Compound, Symmetry, Case, Theory, Remark, Electron band mass [mₑ]
HfGeSi₄N₈, "Pm, monoclinic", -, GFN1-xTB (tight binding), doubtful, 3.15
lithium metasilicate, "Cmc2₁, orthorhombic", -, DFT (PBEsol), -, 0.55
GaB5N6, P-62m, -0.8% biaxial strain in the (11-20) plane, rev-vdW-DF2, doubtful, 1.00
MgCdGe₂O₄, "R3m, rhombohedral", -, vdW-DF-C09, -, 0.54
ordered Ga₀.₅Al₀.₅N, "Cm, monoclinic", "(100) in-plane biaxial strain of -3.6%, no out-of-plane cell relaxation", GLLB-SC, -, 0.28
NiPtF₆, "R3̄, rhombohedral", "(0001) in-plane biaxial strain of +1.5%, no out-of-plane cell relaxation", DFT (LDA), doubtful, 7.05
ordered Sn₀.₂₅Si₀.₇₅O₂, "P3m1, trigonal", -, DFT (PBE), -, 0.77
NaLiTaNbO₆, "C2, monoclinic", uniaxial strain ε = -1.5% along [001], DFT (LDA), doubtful, 2.82
h-boron nitride, -, biaxially strained by -2% in the (0001) plane, DFT (LDA), -, 0.51
Sr₂TiSnO₆, "P4/mmm, tetragonal", under an applied pressure of 5 GPa, DFT (PBEsol), doubtful, 1.70
Mg4TeSe3, R3m, -, DFT (PBEsol), -, 0.18
Mg3HgS2Se2, Cm, on the lattice of Cd3HgS2Se2, DFT (LDA), -, 0.13
Al₄TeSe₂S, "P3m1, trigonal", uniaxial strain ε = +1.6% along [11̄00], DFT (LDA), -, 0.44
CdGe2I6, P-3m1, +2.25% shear strain between [11-20] and [1-100], rev-vdW-DF2, -, 0.63
BaSrHf2O6, P4/mmm, +1% uniaxial strain along [110], DFT (r2SCAN), -, 0.49
CuInClBr, "Amm2, orthorhombic", -, optB88-vdW, doubtful, 0.39